Calculated properties

Q: What does r2SCAN meta-GGA give for Ba2 Bi1 Dy1 O6 [Fm-3m] (remark: 4f levels left out)?
A: The theoretical energy gap is 2.8 eV.

Task: estimate the r2SCAN meta-GGA result for F10 Pb3 Zr1 [Cmcm].
Answer: theoretical energy gap 5.2 eV